Simulation summary

formula	symmetry	theory	remark	total-energy difference E − E_Cmc21 [meV atom⁻¹]
SnO	Pmn21	SevenNet-0 (machine-learned potential)	doubtful: it includes the strain energy of another functional's geometry	-36.33
HBr	I4mm	MACE-MPA-0+D3(BJ) (machine-learned potential)	-	50.50
PdBi	Pm-3m, cubic	PET-MAD-S 1.6 (machine-learned potential)	-	84.95
Al2O3	R-3	RPBE	doubtful: it includes the strain energy of another functional's geometry	72.34
Ge2N2O	Imm2, orthorhombic	r2SCAN meta-GGA	doubtful: it includes the strain energy of another functional's geometry	25.66
TaTiO4	I4_1md, tetragonal	DFT (PBEsol)	doubtful: it includes the strain energy of another functional's geometry	-172.1